formula & symmetry & method & density [g/cm³] & energy above competing phases [meV/atom] & cohesive energy [eV/atom] \\
\hline
AgCuSF₆ & P1 & r²SCAN+rVV10 & 4.41 & 26 & 3.37 \\
MgZn₂Be₂Te₅ & P-4m2 & r²SCAN+rVV10 & 5.05 & 31 & 3.12 \\